First-principles data

Q: What does LDA give for Rh2IrTa3Zr6 [#65] (remark: doubtful: it includes the strain energy of another functional's geometry)?
A: The energy of mixing from Zr2TaRh and Zr2TaIr in the P4/mmm structure is -4.121 meV/atom.

Task: estimate the LDA result for RhIr2Ta3Zr6 [#65] (remark: doubtful: it includes the strain energy of another functional's geometry).
Answer: energy of mixing from Zr2TaRh and Zr2TaIr in the P4/mmm structure -4.272 meV/atom